Compound; Space group; Case; Functional; Remark; Result
CaNiIn2; Cmcm; (001) surface, 3.8 Å film; PBEsol+DMFT; -; "largest lasting moment of a d shell in the paramagnet 0.087 μB; largest instantaneous moment of a d shell 0.954 μB; mass enhancement of the quasiparticles 1.099"
MnZn2N3(110) slab; Cmc2_1, orthorhombic; 9.4 Å thick film; HSE06; "not the ground state; doubtful: it includes the strain energy of another functional's geometry"; surface energy 1.4 J/m²
Ag5Al3(100) slab; C2/m, monoclinic; 13.9 Å thick film; PBEsol; -; density of states within about 0.2 eV of the Fermi level 0.291 states/eV per atom
MgNi2Al; Fm-3m; neutral Ni-on-Al antisite, 32-atom cell; HISS; -; density of states within about 0.4 eV of the Fermi level 0.398 states/eV per atom
In2Al4N3P3; P3m1, trigonal; V(Al)^{0} center (site 3 of 4), relative to the pure elements, supercell of 48 atoms; SCAN+rVV10; doubtful: it includes the strain energy of another functional's geometry; formation energy 5.3 eV
MnZnGa2; P4/mmm, tetragonal; Mg(Mn) center, substitution level 1/8; PBEsol; -; substitution energy 0.3 eV
ordered ZnS0.125Se0.875; P3m1, trigonal; Cl(Se) center (site 3 of 7), substitution level 1/21; r2SCAN+SOC; doubtful: it includes the strain energy of another functional's geometry; substitution energy 1.6 eV
La2YGaN; P4/mmm, tetragonal; -; r2SCAN+SOC; -; density of states within about 0.4 eV of the Fermi level 0.469 states/eV per atom
TaFeB; P-62m; (10-10) surface, 20.5 Å film; r2SCAN; doubtful: the cells may be in different spin or electronic states, so their differences needn't come from the stated change; density of states within about 0.2 eV of the Fermi level 0.586 states/eV per atom
Li2InGaS4; I-4, tetragonal; Ge(In) center, substitution level 1/4; PET-OMat-S+D3(BJ) (machine-learned potential); -; substitution energy 1.2 eV
SrNi6P2; P4/mmm; neutral Ni-on-P antisite, 36-atom cell, from the pure elements; r2SCAN+rVV10; doubtful: it includes the strain energy of another functional's geometry; formation energy 2.6 eV
CaPdAgZn; R3m, rhombohedral; -; PBEsol; -; "density of states within about 0.2 eV of the Fermi level 0.378 states/eV per atom; mean Fermi velocity 8.320 10⁵ m/s; shear modulus (Hill average) 25.55 GPa; Young's modulus (Hill average) 66.34 GPa; elastic constant C11 126.6 GPa; elastic constant C12 59.55 GPa"